DFT results

Crystal & Case & Functional & Remark & Result \\
\hline
OH-terminated amorphous HfO2 (6.7 OH nm⁻²) & MoO2Cl2 adsorbed on a full inhibitor layer of bis(dimethylamino)dimethylsilane (bound by SiMe2(NMe2)2 + H* → SiC4H12N* + C2H7N; 1.7 per nm²), less one molecule per cell,, 1.19 nm² cell & transition-state theory on r2SCAN+rVV10 & not checked against measurements; one patch of a glass that a learned potential made; with estimated vibrations & activation energy of non-dissociative desorption at 400 °C (Arrhenius) 1.48 eV; log10 of the desorption prefactor of the molecularly adsorbed species in s⁻¹ at 400 °C 17.9; common logarithm of k_des in s⁻¹ for the molecularly adsorbed species leaving intact at 250 °C 3.7; common logarithm of k_des in s⁻¹ for the molecularly adsorbed species leaving intact at 400 °C 6.9; common logarithm of k_des in s⁻¹ for the molecularly adsorbed species leaving intact at 550 °C 8.9 \\
pristine TiN(100) & bis(ethylcyclopentadienyl)ruthenium adsorbed on a full inhibitor layer of 1,3-diisopropylimidazol-2-ylidene (bound by IiPr → C9H15N2* + ½ H2; 1.7 per nm²), less one molecule per cell,, 1.78 nm² cell & transition-state theory on rev-vdW-DF2//r2SCAN+rVV10 & not checked against measurements; its electronic state is in doubt; with estimated vibrations & activation energy of non-dissociative desorption at 250 °C (Arrhenius) 0.87 eV; common logarithm of k_des in s⁻¹ for the molecularly adsorbed species leaving intact at 150 °C 7.8; common logarithm of k_des in s⁻¹ for the molecularly adsorbed species leaving intact at 250 °C 9.9; common logarithm of k_des in s⁻¹ for the molecularly adsorbed species leaving intact at 350 °C 11.2 \\
Mo(110), with half a layer of O in threefold hollows (2×1) & bis(ethylcyclopentadienyl)ruthenium adsorbed on a full inhibitor layer of butanethiol (bound by BuSH → C4H9S* + ½ H2; 5.0 per nm²), 1.82 nm² cell & transition-state theory on rev-vdW-DF2//r2SCAN+rVV10 & not checked against measurements; with estimated vibrations & activation energy of non-dissociative desorption at 250 °C (Arrhenius) 0.60 eV; common logarithm of k_des in s⁻¹ for the molecularly adsorbed species leaving intact at 150 °C 11.1; common logarithm of k_des in s⁻¹ for the molecularly adsorbed species leaving intact at 250 °C 12.5 \\
α-cristobalite SiO2(101) with a surface NH2 density of 4.9 nm⁻² & MoOCl4 adsorbed, 1.63 nm² cell & transition-state theory on r2SCAN+rVV10 & not checked against measurements; the slab has a lower form; the surface is metastable, as it has a lower form & activation energy of non-dissociative desorption at 250 °C (Arrhenius) 1.16 eV; log10 of the desorption prefactor of the molecularly adsorbed species in s⁻¹ at 250 °C 17.6; common logarithm of k_des in s⁻¹ for the molecularly adsorbed species leaving intact at 150 °C 3.8; common logarithm of k_des in s⁻¹ for the molecularly adsorbed species leaving intact at 250 °C 6.5; common logarithm of k_des in s⁻¹ for the molecularly adsorbed species leaving intact at 350 °C 8.3; common logarithm of k_des in s⁻¹ for the molecularly adsorbed species leaving intact at 450 °C 9.5 \\
bare Cu(111) surface & H2O adsorbed on a full inhibitor layer of diethyl sulfide (bound by Et2S → C4H9S* + ½ H2; 2.7 per nm²), 1.48 nm² cell & transition-state theory on r2SCAN+rVV10 & this method missed its lab check on layers' densities and losses & activation energy of non-dissociative desorption at 250 °C (Arrhenius) 0.33 eV; log10 of the desorption prefactor of the molecularly adsorbed species in s⁻¹ at 250 °C 15.2; common logarithm of k_des in s⁻¹ for the molecularly adsorbed species leaving intact at 150 °C 11.2; common logarithm of k_des in s⁻¹ for the molecularly adsorbed species leaving intact at 250 °C 12.0; common logarithm of k_des in s⁻¹ for the molecularly adsorbed species leaving intact at 350 °C 12.5; common logarithm of k_des in s⁻¹ for the molecularly adsorbed species leaving intact at 450 °C 12.8 \\
bare W(110) surface & bis(diethylamino)silane adsorbed on a full inhibitor layer of aniline (bound by aniline → C6H6N* + ½ H2; 2.7 per nm²), less one molecule per cell,, 1.48 nm² cell & transition-state theory on rev-vdW-DF2//r2SCAN+rVV10 & not checked against measurements; with estimated vibrations & activation energy of non-dissociative desorption at 250 °C (Arrhenius) 2.10 eV; common logarithm of k_des in s⁻¹ for the molecularly adsorbed species leaving intact at 150 °C -4.6; common logarithm of k_des in s⁻¹ for the molecularly adsorbed species leaving intact at 250 °C 0.2; common logarithm of k_des in s⁻¹ for the molecularly adsorbed species leaving intact at 350 °C 3.5 \\
bare Ru(0001) & HfCl4 adsorbed on a full inhibitor layer of imidazole (bound by imidazole → C3H3N2* + ½ H2; 4.4 per nm²), 1.57 nm² cell & transition-state theory on optB88-vdW//r2SCAN+rVV10 & not checked against measurements; with estimated vibrations & activation energy of non-dissociative desorption at 250 °C (Arrhenius) 1.51 eV; common logarithm of k_des in s⁻¹ for the molecularly adsorbed species leaving intact at 150 °C -1.1; common logarithm of k_des in s⁻¹ for the molecularly adsorbed species leaving intact at 250 °C 2.4; common logarithm of k_des in s⁻¹ for the molecularly adsorbed species leaving intact at 350 °C 4.7 \\
amorphous Al2O3 with 7.2 OH per nm² & MoO2Cl2 adsorbed on a full inhibitor layer of (dimethylamino)dimethyl(3,3,3-trifluoropropyl)silane (bound by SiMe2(C2H4CF3)(NMe2) + H* → SiC5H10F3* + C2H7N; 1.8 per nm²), less one molecule per cell,, 1.11 nm² cell & transition-state theory on HSE06-D3(BJ)//r2SCAN+rVV10 & not checked against measurements; one patch of a glass that a learned potential made; the slab has a lower form; with estimated vibrations & activation energy of non-dissociative desorption at 400 °C (Arrhenius) 1.61 eV; common logarithm of k_des in s⁻¹ for the molecularly adsorbed species leaving intact at 250 °C 2.3; common logarithm of k_des in s⁻¹ for the molecularly adsorbed species leaving intact at 400 °C 5.7; common logarithm of k_des in s⁻¹ for the molecularly adsorbed species leaving intact at 550 °C 7.9 \\
amorphous Si3N4 with 4.3 NH2 and 4.3 NH per nm², carrying the product of N-H* + Ru(EtCp)(NC4H4) → N-Ru(EtCp)* + pyrrole & H2 adsorbed, 1.16 nm² cell & transition-state theory on rev-vdW-DF2//r2SCAN+rVV10 & not checked against measurements; one patch of a glass that a learned potential made; the precursor's own reaction is doubtful; the slab has a lower form & activation energy of non-dissociative desorption at 250 °C (Arrhenius) 0.01 eV; common logarithm of k_des in s⁻¹ for the molecularly adsorbed species leaving intact at 150 °C 12.7; common logarithm of k_des in s⁻¹ for the molecularly adsorbed species leaving intact at 250 °C 12.8; common logarithm of k_des in s⁻¹ for the molecularly adsorbed species leaving intact at 350 °C 12.8; common logarithm of k_des in s⁻¹ for the molecularly adsorbed species leaving intact at 450 °C 12.8 \\
wurtzite CoO(0001) with 5.7 bridging OH per nm² (a model of cobalt's native oxide) & tetrakis(dimethylamido)hafnium adsorbed on a full inhibitor layer of butylphosphonic acid (bound by BuPO3H2 → PC4H10O3* + H*; 2.8 per nm²), less one molecule per cell,, 1.40 nm² cell & transition-state theory on r2SCAN+rVV10 & not checked against measurements; with estimated vibrations & activation energy of non-dissociative desorption at 250 °C (Arrhenius) 1.03 eV; log10 of the desorption prefactor of the molecularly adsorbed species in s⁻¹ at 250 °C 22.3; common logarithm of k_des in s⁻¹ for the molecularly adsorbed species leaving intact at 150 °C 10.0; common logarithm of k_des in s⁻¹ for the molecularly adsorbed species leaving intact at 250 °C 12.3 \\
amorphous MoO3 with 4.1 OH per nm² (a model of molybdenum's native oxide), carrying the product of O-H* + Ru(EtCp)2 → O-Ru(EtCp)* + EtCpH & H2 adsorbed, 1.46 nm² cell & transition-state theory on optB88-vdW//r2SCAN+rVV10 & not checked against measurements; one patch of a glass that a learned potential made; the reference surface relaxed to a lower form & activation energy of non-dissociative desorption at 250 °C (Arrhenius) 0.05 eV; common logarithm of k_des in s⁻¹ for the molecularly adsorbed species leaving intact at 150 °C 12.0; common logarithm of k_des in s⁻¹ for the molecularly adsorbed species leaving intact at 250 °C 12.2; common logarithm of k_des in s⁻¹ for the molecularly adsorbed species leaving intact at 350 °C 12.2; common logarithm of k_des in s⁻¹ for the molecularly adsorbed species leaving intact at 450 °C 12.2 \\